DFT results

Mn2Sb (P4/nmm), (100) surface, 3.9 Å film
functional: RPBE
remark: not the ground state
computed band gap: 0.0 eV

KBiO3 (R-3c)
functional: DFT-PBEsol
remark: doubtful: the gap is so narrow that the bands may be crossed or inverted
computed band gap: 0.1 eV
measured: KBiO3 (phase not stated): band gap 2.04 eV

alpha-gallium sesquioxide(0001) surface (R-3c), thickness t = 9.0 Å
functional: DFT-PBE
computed band gap: 3.0 eV
measured: bulk Ga2O3 (α, corundum, R-3c): band gap 5.1 eV

MgZnO2 (R-3m), (10-10) surface, 5.3 Å film
functional: HSE06@PBE
computed band gap: 2.8 eV
measured: Mg0.5Zn0.5O (alloy): band gap 4.5 eV (film, metastable solid solution)

Ga6TeSe5, sheet
functional: HSE06@PBE
computed band gap: 2.6 eV

ordered AlP0.6Sb0.4(100) surface (I-4m2), thickness t = 4.1 Å
functional: HSE06+D3(BJ)
computed band gap: 1.9 eV

GaInAsSb(11-20) surface (R3m), thickness t = 6.6 Å
functional: DFT (LDA)
computed band gap: 0.2 eV

ordered Si0.5Ge2.5N4 (I-4)
functional: HSE06@PBE
computed band gap: 3.7 eV